compound; system; functional; substitution energy [eV]
tetragonal lead titanate; substitutional manganese impurity at the titanium site, 1/8 substitution; r²SCAN+rVV10; 4.38